DFT results

hexagonal PtTe (space group P63/mmc, #194), at 1 GPa by WC => near-Fermi-level density of states (DOS, window half-width ≈ 0.2 eV) 0.534 states/eV per atom, Fermi velocity averaged over the Fermi surface 6.889 10⁵ m/s
monoclinic C4SrZr (space group C2/m, #12) by GGA-PBE => mean atomic volume 14.4 Å³/atom